Calculated properties

## Pd₄Ge (Cmmm, No. 65)
r2SCAN results
optical absorption per unit volume of a small spherical particle in water between 400 and 700 nm: 18 μm²/μm³
optical absorption per unit volume of a small spherical particle in water between 700 and 1350 nm: 6.1 μm²/μm³

## Fr₂HgPo₂ (C2/m, No. 12)
r²SCAN+rVV10 results
distance to the convex hull: 24 meV atom⁻¹
mass per unit volume: 6.87 g/cc
SOC-corrected formation energy: -0.688 eV atom⁻¹

## SrNpF6 (Fm-3m)
r²SCAN+U results
mean Bader effective charge QB of Sr: 1.76 e
mean Bader effective charge QB of Np: 2.83 e
mean Bader effective charge QB of F: -0.77 e

## C3H7MgNO7 (P212121)
r²SCAN+rVV10 results
number of electrons in occupied 2p states per N atom: 3.6
normalized first moment of the occupied N 2p projected density of states about the VBM: -7.36 eV
number of electrons in occupied 1s states per H atom: 0.6
normalized first moment of the occupied H 1s projected density of states about the VBM: -5.91 eV
number of electrons in occupied 2p states per C atom: 1.9
normalized first moment of the occupied C 2p projected density of states about the VBM: -5.63 eV

## La₂Ir₃In₅ (Cmc2₁, No. 36)
r2SCAN results
Fermi-level density of states: 0.52 per eV per atom

## Ni₂CoTe₃ (P2₁/m, No. 11)
HSE06 results
theoretical band gap: 0.00 eV

## MnV2Te4 (Fd-3m)
r²SCAN+rVV10 results
cell volume per atom: 26.9 Å³ per atom

## Ag₅Zn₃ (Cmmm, No. 65)
r2SCAN results
number of electrons in occupied 4d states per Ag atom: 9.9
silver 4d band centre (filled states only, Fermi level at zero): -5.22 eV
number of electrons in occupied 3d states per Zn atom: 10
zinc 3d band centre (filled states only, Fermi level at zero): -7.79 eV

## C₁₂H₈ClNO₅S (P1̄, No. 2)
r²SCAN+rVV10 results
N-site Vzz: -2.39 ×10²¹ V/m²
N-site field-gradient asymmetry parameter: 0.05
magnitude of the N quadrupole coupling constant: 1.18 MHz
frequency of the uppermost N NQR line: 0.903 MHz
S-site Vzz: 7.58 ×10²¹ V/m²
S-site field-gradient asymmetry parameter: 0.07

## Ag₃NpF₈ (I4/mmm, No. 139)
r2SCAN results
net magnetization: 0.17 μB per atom

## LaNb3O9 (C2/m)
HSE06 results
theoretical band gap: 3.24 eV
observed: LaNb3O9 (perovskite): band gap = 3.22 eV

## EuSn(PO4)2 (C2/m)
r2SCAN results
number of electrons in occupied 5p states per Sn atom: 0.7
tin 5p band centre (filled states only, Fermi level at zero): -9.58 eV
number of electrons in occupied 3p states per P atom: 1.0
phosphorus 3p band centre (filled states only, Fermi level at zero): -9.42 eV
number of electrons in occupied 2p states per O atom: 4.7
oxygen 2p band centre (filled states only, Fermi level at zero): -7.05 eV